Calculated properties

r2SCAN predicts that SrPd2Zn4 (Pnma) has an energy of formation of -0.45 eV/atom.

r2SCAN gives Co3Pd2 (I4/mmm) an energy of formation of 0.02 eV/atom.

r2SCAN predicts that Y4Ti3SnO14 (R-3m) has an energy of formation of -3.44 eV/atom.

r²SCAN+rVV10 predicts that Ba3Ir(CN)3 (P63/m) has an energy of formation of -0.80 eV/atom.

r²SCAN+rVV10 gives LaZn3In (I4mm) an energy of formation of -0.42 eV/atom.

r2SCAN gives Ti2VO5 (Cmcm) an energy of formation of -3.09 eV/atom.

r²SCANh gives TlCu15Mo8O32 (C2) an energy of formation of -1.38 eV/atom.

r2SCAN gives Hf8C2O (C2/m) an energy of formation of -0.88 eV/atom.